Computed values

alpha-AlLiO₂ [R3̄m], Pb(Al), under +1% of biaxial strain in the (0001) plane ({111} on the underlying cubic axes), 1 in 13 | HSE06@PBE | theoretical energy gap between occupied and unoccupied states 1.232 eV | net magnetic moment of the simulation cell (spin only) 1 μB | largest on-site spin moment 0.255 μB
CdHg2SeTe2 [P3m1] | revPBE+D3(BJ) | theoretical energy gap between occupied and unoccupied states 0.000 eV
InSb [Cmc2₁], under +3.6% of biaxial strain in the (11-20) plane | HSE06 (remark: doubtful: the k-points may have missed a band edge, or a crossing of bands) | theoretical energy gap between occupied and unoccupied states 0.088 eV
Ga4Al2N3P3 [P3m1], neutral P vacancy (site 2 of 3), 36-atom cell | LDA | theoretical energy gap between occupied and unoccupied states 0.000 eV
MgMoO₆Sr₂ [I4/m], Mg(Mo)⁰, 40-atom cell | PBE | theoretical energy gap between occupied and unoccupied states 0.000 eV
HfSSe₃Sn [P3m1] | LDA | theoretical energy gap between occupied and unoccupied states 0.117 eV
B-type O₃Sc₂, N(O) (site 2 of 5), 1 in 18 | PBE0+D3(BJ)-ATM | theoretical energy gap between occupied and unoccupied states 3.202 eV | net magnetic moment of the simulation cell (spin only) 1 μB | largest on-site spin moment 0.633 μB
GaN₃Sc₂ [Immm], Si(N) (site 1 of 2), 16.7% Si | PW91 | theoretical energy gap between occupied and unoccupied states 0.000 eV
CdMn₃Se₄ [P3m1], under +2.4% of biaxial strain in the (0001) plane | LDA | theoretical energy gap between occupied and unoccupied states 0.000 eV
ordered Hf₀.₂₅Ti₀.₇₅O₂ [C222], vanadium replacing Ti (site 1 of 2), 1 in 9 | HSE06 | theoretical energy gap between occupied and unoccupied states 2.765 eV | net magnetic moment of the simulation cell (spin only) 1 μB | largest on-site spin moment 0.787 μB
Se₈Sn₃Zr [P3̄m1] | LDA | theoretical energy gap between occupied and unoccupied states 0.070 eV
Ge₆Si₅Sn [Pm], C(Ge) (site 1 of 6), 1 in 12 | r2SCAN | theoretical energy gap between occupied and unoccupied states 0.000 eV
Sn3Se2Te [Immm], neutral Sn vacancy (site 2 of 2), 30-atom cell | rSCAN | theoretical energy gap between occupied and unoccupied states 0.000 eV
ordered MoS₁.₅Se₀.₅ [P3m1], S(Mo)⁰ (next to 6 S), 24-atom cell | PBE+D3(BJ) (remark: doubtful: the moment doesn't fit the electron count, so bands are partly filled on this k-mesh) | theoretical energy gap between occupied and unoccupied states 0.000 eV
ordered In₀.₅Ga₀.₅N [Cm], V(Ga)⁰ (site 2 of 3), 36-atom cell | HSE06 | theoretical energy gap between occupied and unoccupied states 0.196 eV | net magnetic moment of the simulation cell (spin only) 3 μB | largest on-site spin moment 0.609 μB
AlIn₃NP₃ [Amm2], V(In)⁰ (next to 2 N and 2 P), 32-atom cell | HSE06 (remark: doubtful: the moment doesn't fit the electron count, so bands are partly filled on this k-mesh) | theoretical energy gap between occupied and unoccupied states 0.000 eV | net magnetic moment of the simulation cell (spin only) 2 μB | largest on-site spin moment 0.685 μB
ordered Sn₀.₅Ge₀.₁₂₅Si₀.₃₇₅ [Pmm2], As(Si) (site 1 of 3), 8.33% As | LDA | theoretical energy gap between occupied and unoccupied states 0.000 eV
In2Ga3AlAs6 [Pm], Ge substituting for Ga (site 1 of 3), 1 in 6 | PBEsol | theoretical energy gap between occupied and unoccupied states 0.000 eV
AgAuF4 [Fmmm], K substituting for Ag, 1 in 4 | HSE06@PBE | theoretical energy gap between occupied and unoccupied states 3.210 eV
beta-Ge₃N₄ [P6₃/m], Bi(Ge), 1 in 12 | r2SCAN | theoretical energy gap between occupied and unoccupied states 0.000 eV
Mo₂S₅Se₃W₂ [P3m1], V(Mo)⁰ (site 2 of 2), 36-atom cell | r²SCAN+D3(BJ) | theoretical energy gap between occupied and unoccupied states 0.000 eV
SiGe [P1], neutral Ge vacancy (site 6 of 6), 24-atom cell | PBEsol | theoretical energy gap between occupied and unoccupied states 0.000 eV
Hf₂Se₆Zr [R3̄], Zrᵢ⁰, 36-atom cell | PBE+D3(BJ) | theoretical energy gap between occupied and unoccupied states 0.000 eV
HfS₄Sn [P3m1], P(S) (site 3 of 4), 2.78% P | PBEsol0 | theoretical energy gap between occupied and unoccupied states 1.419 eV | net magnetic moment of the simulation cell (spin only) 1 μB | largest on-site spin moment 0.280 μB